Calculated properties

Formula; Space group; System; Theory; Remark; Result
gas-phase dissociative ionization e⁻ + ZnEt2(NH3) → ZnEt2⁺ + NH3 + 2 e⁻; -; -; ωB97M-V//ωB97X-D3(BJ); not checked against measurements; thermodynamic threshold (T = 0 K) 8.52 eV
rutile GeO2; P42/mnm; sulfur substituting for oxygen, neutral charge state; r²SCAN + T-matrix; not checked against measurements; resonant frequency of phonon–defect scattering 3.0 THz
amorphous InGaZnO4 quenched at 270 K/ps; -; "Ga atom (neighbours O at 1.80, 1.82 and 1.83 Å; nearest metal Zn at 3.11 Å; 1.75 Å from the defect) with the most spin in its sphere at an O vacancy (charge +1; the missing O was bonded to 1 In, 1 Ga and 2 Zn; nearest metals Ga at 1.8 Å, Zn at 2.1 Å, In at 2.3 Å, Zn at 2.7 Å and Ga at 3.5 Å)"; DFT-r2SCAN; "not checked against measurements; a learned potential made the glass; it may ionize in a larger cell; this method's Ga and In couplings were 30 to 70% too small in two measured radicals; the isotropic part lacks core polarization; this form is never the stable one in HSE06"; "isotropic hyperfine parameter for ⁶⁹Ga 1016 MHz; ⁶⁹Ga hyperfine tensor principal component with the smallest absolute value 970 MHz; intermediate-magnitude principal value of the ⁶⁹Ga hyperfine tensor 971 MHz; ⁶⁹Ga hyperfine tensor eigenvalue of greatest magnitude 1108 MHz"
Ti(HF)NF2 adsorbed on the N/Ti-terminated TiN(100) surface; -; -; rev-vdW-DF2; "a bond is so stretched that an adsorbate may be little more than its pieces; some starts fell apart, so it may be short-lived"; "net QTAIM charge on the adsorbate -0.87 e; change in work function due to adsorption of one adsorbate per 1.07 nm² 0.59 eV; maximum harmonic vibrational wavenumber of the adsorbate 2647 cm^-1"
isolated neutral F–Br atom pair; -; lowest-energy electronic solution found, head-on encounter, energy as ECM; scalar-relativistic r²SCAN; not checked against measurements; "minimum internuclear distance at a collision energy of 1 eV 1.392 Å; minimum internuclear distance at a collision energy of 3 eV 1.333 Å; minimum internuclear distance at a collision energy of 10 eV 1.210 Å; minimum internuclear distance at a collision energy of 30 eV 1.050 Å; minimum internuclear distance at a collision energy of 100 eV 0.846 Å; minimum internuclear distance at a collision energy of 300 eV 0.644 Å"
α-cristobalite SiO2(101) with 4.9 single silanols per nm²; -; reaction O-H* + MoCl5 → O-MoCl4* + HCl (first ligand exchange), 1.63 nm² cell; transition-state theory on HSE06-D3(BJ)//r²SCAN+rVV10; r2SCAN+rVV10 missed its lab check on barriers; log10 of the rate constant in s⁻¹ from the adsorbed state at 400 °C 8.2
bare Pt(111); -; HfI4 adsorbed, 1.07 nm² cell; r²SCAN+rVV10; its electronic state is in doubt; molecular E_ads, negative for exothermic adsorption -4.39 eV
ZrCl4 on the (0001) face of β-Si3N4 with surface densities of 6.0 nm⁻² F and 6.0 nm⁻² NH; -; adsorbed as the whole molecule, 0.67 per square nanometre; RPBE-D3//r²SCAN+rVV10; not checked against measurements; E_slab+ads − E_slab − E_ads,free -0.51 eV
clean 2×1-reconstructed Si(001) surface; -; band of the Ge-H stretch of GeH bonded to three Si (one mode per cell) at the reacting site after the step SiH3CH3(g) → SiH2CH3* + H* (at neighbouring atoms of two dimers in one row (bare Ge and bare Ge)), 2.4 nm² supercell; DFT-PBEsol; "not checked against measurements; the product may have lower forms; rough, from few k-points"; sum of the two in-plane components of the infrared intensity per cell 63 km/mol
reaction Ni(EtCp)2* → Ni(cyclo[C(CHCH3)CHCHCHCH])(EtCp)* + H* on Si-terminated NiSi2(111); -; -; harmonic transition-state theory on RPBE//rev-vdW-DF2; -; "200 °C forward rate constant, log10(k/s⁻¹) 8.2; 300 °C forward rate constant, log10(k/s⁻¹) 9.1; 400 °C forward rate constant, log10(k/s⁻¹) 9.7; base-10 logarithm of the per-site reverse rate constant in s⁻¹ at 300 °C and unit coverages 11.3; log10 of the reactive sticking coefficient at 300 °C -10.7"
reaction [TiF3(H2O)3]⁺ + F⁻ ⇌ [TiF4(H2O)2] + H2O in aqueous solution; -; -; DLPNO-CCSD(T)/CBS//B3LYP-D4 plus ωB97M-V/SMD solvation with no outer waters; "the same calculation in ωB97M-V/SMD missed its lab check; the method's mean absolute error on like measurements is 9.5 log units"; log K for binding at 25 °C 27.4
yttrium-doped Hf0.5Zr0.5O2 in the polar Pca2_1 phase, Y on 6.25% of cation sites with compensating V_O on 1.56% of O sites; -; (001) thin film under -3% epitaxial strain, equal biaxial, one Hf15Zr15Y2O63 SQS supercell, single-domain, Cartesian 1 along the longest lattice vector of the polar cell, 3 along +P with fluorite as the zero of polarization; r²SCAN+rVV10; not checked against measurements; "C44 91 GPa; C55 96 GPa; C66 142 GPa"